{"formula": "Sn2GeTe3", "sg": "P-3m1", "case": "-2% biaxial strain in the (0001) plane", "xc": "MS2", "average volume per atom [Å3/atom]": 28.5}
{"formula": "WMoB4", "sg": "P-3m1", "case": "P-3m1 configuration, 14% heteroatomic pairs", "xc": "PBEsol", "average volume per atom [Å3/atom]": 9.1}
{"formula": "AgInNb2O7", "sg": "I-4m2", "case": "under an applied pressure of 2.5 GPa", "xc": "r2SCAN+rVV10", "average volume per atom [Å3/atom]": 13.8}
{"formula": "Si5Ge3", "sg": "P-43m", "xc": "PBEsol", "average volume per atom [Å3/atom]": 20.9}